gaseous MoCl3(NCMe)2, name: bis(acetonitrile)trichloromolybdenum | ωB97M-V//ωB97X-D3(BJ) | Mo 4d share of the extra electron's orbital in the fragmented anion 69 % | Cl 3p share of the extra electron's orbital in the fragmented anion 25 % | root-mean-square radius of the extra electron's orbital in the fragmented anion 1.8 Å